DFT results

Calculations on SrZn2GaGe in Fmm2 with PBEsol+D3(BJ) yield an electronic DOS in a window of about ±0.4 eV centered on the Fermi energy of 0.225 states/eV per atom. With DFT-PBEsol, we obtain for hcp MoH an electronic DOS in a window of about ±0.4 eV centered on the Fermi energy of 0.478 states/eV per atom and a maximum zone-centre phonon frequency ω_max of the modelled cell of 1107 cm^-1. Calculations on Sn3Ga3AuCu2Zr3 in P-1 with DFT-r2SCAN yield an electronic DOS in a window of about ±0.4 eV centered on the Fermi energy of 0.357 states/eV per atom, a Hill shear modulus of 47.42 GPa, an E_VRH of 124.6 GPa, a maximum zone-centre phonon frequency ω_max of the modelled cell of 233.2 cm^-1, a mixing energy relative to ZrAuGaSn and ZrCuGaSn in the Pmmm structure of 5.417 meV per atom and a VRH Poisson's ratio of 0.314. With HISS, we obtain for Ca2Sn3As in Cm an electronic DOS in a window of about ±0.4 eV centered on the Fermi energy of 0.307 states/eV per atom and a mixing energy relative to CaSn2 and CaAs2 in the Cmcm structure of -6.392 meV per atom. Calculations on NbTaC2 in P4mm with DFT-HSE06 yield an electronic DOS in a window of about ±0.4 eV centered on the Fermi energy of 0.255 states/eV per atom. With rVV10+SOC, we obtain for Al3CuFe2 in P4/mmm an electronic DOS in a window of about ±0.4 eV centered on the Fermi energy of 0.840 states/eV per atom and a maximum spin magnetic moment on a single atom of 0.002 Bohr magnetons. Calculations on Mo3ZrSe2Te6 in P3m1 with BEEF-vdW yield an electronic DOS in a window of about ±0.4 eV centered on the Fermi energy of 0.329 states/eV per atom. Calculations on BaCa4Cd in P4/mmm with DFT (LDA) yield an electronic DOS in a window of about ±0.4 eV centered on the Fermi energy of 1.225 states/eV per atom. Calculations on Sn3Mn4Mg4Ge in I4mm with DFT-PBEsol yield an electronic DOS in a window of about ±0.4 eV centered on the Fermi energy of 0.591 states/eV per atom, a spin polarisation of the electronic states near the Fermi level of -20.97 %, a Hill shear modulus of 33.92 GPa, an E_VRH of 88.68 GPa, a C11 of 148.1 GPa and a C12 of 41.24 GPa. With DFT (LDA), we obtain for Hf2Se2TeS in Pm an electronic DOS in a window of about ±0.4 eV centered on the Fermi energy of 0.150 states/eV per atom. Calculations on RuSi in P4/nmm with DFT-r2SCAN yield an electronic DOS in a window of about ±0.4 eV centered on the Fermi energy of 0.491 states/eV per atom. Calculations on Fe2Mn4Si3Ge3 in Imm2 with N12 yield an electronic DOS in a window of about ±0.4 eV centered on the Fermi energy of 0.604 states/eV per atom, a spin polarisation of the electronic states near the Fermi level of -11.02 % and a maximum spin magnetic moment on a single atom of 1.862 Bohr magnetons. With DFT-r2SCAN, we obtain for SnRh2Mn in I4/mmm an electronic DOS in a window of about ±0.4 eV centered on the Fermi energy of 0.264 states/eV per atom, a maximum zone-centre phonon frequency ω_max of the modelled cell of 233.4 cm^-1 and a maximum spin magnetic moment on a single atom of 4.141 Bohr magnetons. With AM05, we obtain for Ba2Zn2SiPb in Amm2 an electronic DOS in a window of about ±0.4 eV centered on the Fermi energy of 0.418 states/eV per atom. With DFT-r2SCAN, we obtain for Al8Au3Pt in Pm-3m (remark: doubtful) an electronic DOS in a window of about ±0.4 eV centered on the Fermi energy of 0.379 states/eV per atom and a mixing energy relative to AuAl2 and PtAl2 in the Fm-3m structure of 1.888 meV per atom. With DFT (LDA), we obtain for AgTlSe2 in C2/m an electronic DOS in a window of about ±0.4 eV centered on the Fermi energy of 0.544 states/eV per atom. With r2SCAN+rVV10, we obtain for MoTiW2Se8 in Pmm2 (shear strain of +0.75% between the [010] and [100] directions) an electronic DOS in a window of about ±0.4 eV centered on the Fermi energy of 0.293 states/eV per atom, a strain-induced change in total energy of 0.048 meV per atom and a tangential stress of 0.099 GPa. With DFT-PBEsol, we obtain for TiScB4 in P6/mmm (m/n superlattice, m = 2, n = 2) an electronic DOS in a window of about ±0.4 eV centered on the Fermi energy of 0.230 states/eV per atom. With DFT-r2SCAN, we obtain for Zr2Ag2AlGa in P-6m2 an electronic DOS in a window of about ±0.4 eV centered on the Fermi energy of 0.583 states/eV per atom and a maximum zone-centre phonon frequency ω_max of the modelled cell of 318.1 cm^-1. With OFR2, we obtain for PtNb2Ta2 in Cm an electronic DOS in a window of about ±0.4 eV centered on the Fermi energy of 0.799 states/eV per atom. With GAM, we obtain for AlIn4As2NSb2 in Cm an electronic DOS in a window of about ±0.4 eV centered on the Fermi energy of 0.102 states/eV per atom. With DFT-r2SCAN, we obtain for CdZnFe2Ti8 in I4/mmm (uniaxial strain ∥ [001]: +1.5%) an electronic DOS in a window of about ±0.4 eV centered on the Fermi energy of 0.712 states/eV per atom, a strain-induced change in total energy of 1.128 meV per atom and an applied uniaxial stress (σ > 0 for tension) of 1.428 GPa. With DFT-HSE06, we obtain for ScAlB4 in P6/mmm (2 + 2 superlattice) an electronic DOS in a window of about ±0.4 eV centered on the Fermi energy of 0.154 states/eV per atom. Calculations on Sr3CaHg8 in Cm with DFT-PBEsol yield an electronic DOS in a window of about ±0.4 eV centered on the Fermi energy of 0.566 states/eV per atom and a maximum zone-centre phonon frequency ω_max of the modelled cell of 163.1 cm^-1. With DFT-PBEsol, we obtain for Sn3C3Pb2 in R3m an electronic DOS in a window of about ±0.4 eV centered on the Fermi energy of 0.284 states/eV per atom and a maximum zone-centre phonon frequency ω_max of the modelled cell of 1385 cm^-1. Calculations on Pd3Co in Pm-3m with DFT-HSE06 yield an electronic DOS in a window of about ±0.4 eV centered on the Fermi energy of 0.531 states/eV per atom, a spin polarisation of the electronic states near the Fermi level of -49.52 %, a maximum zone-centre phonon frequency ω_max of the modelled cell of 244.9 cm^-1 and a maximum spin magnetic moment on a single atom of 2.620 Bohr magnetons. When Pd3Co (phase not stated) is measured, the ordered moment is 2 μB (for Co, neutron diffraction). With r2SCAN+rVV10, we obtain for Sn5Se6 in C2/m an electronic DOS in a window of about ±0.4 eV centered on the Fermi energy of 0.382 states/eV per atom. With DFT-HSE06, we obtain for Sn4GaZnCo6 in P6/mmm (at the lattice parameters of Co6ZnGaGe4) (remark: doubtful: the cells may be in different spin or electronic states, so their differences needn't come from the stated change) an electronic DOS in a window of about ±0.4 eV centered on the Fermi energy of 0.267 states/eV per atom and a maximum spin magnetic moment on a single atom of 1.197 Bohr magnetons. With optB86b-vdW, we obtain for NbCa2O3 in C2/m (remark: doubtful: a missing or small moment may come from starting with too little spin, or none) an electronic DOS in a window of about ±0.4 eV centered on the Fermi energy of 0.251 states/eV per atom. With vdW-DF3-opt2, we obtain for PdCuAu6Sc4 in I4mm an electronic DOS in a window of about ±0.4 eV centered on the Fermi energy of 0.392 states/eV per atom. Calculations on Ru4Cr3V in Im-3m with PBEsol+SOC yield an electronic DOS in a window of about ±0.4 eV centered on the Fermi energy of 1.321 states/eV per atom, a maximum spin magnetic moment on a single atom of 1.858 Bohr magnetons and a maximum absolute m_orb over all atomic sites of 0.018 Bohr magnetons. With DFT-HSE06, we obtain for WTiMo2Te8 in Pmm2 (remark: doubtful: the cell's symmetry or starting geometry may have kept it from a lower structure) an electronic DOS in a window of about ±0.4 eV centered on the Fermi energy of 0.314 states/eV per atom.